* an SnS-type monolayer of SnTe, at +2% strain along the zigzag axis with the other axis held, in a form with no polar shift, on the polar form's lattice: LDA (remark: not checked against measurements; the gap closes, so it's sensitive to the k-mesh; it has no polar well) total-energy difference E − E(polar) 0.00 meV per 4-atom cell
* monolayer SnSiSSe in the SnS structure (Si, S above, Sn, Se below), polar displacement along the zigzag axis, polar-form lattice: LDA (remark: not checked against measurements; the gap closes away from the polar form, so it's sensitive to the k-mesh) total-energy difference E − E(polar) 459.54 meV per 4-atom cell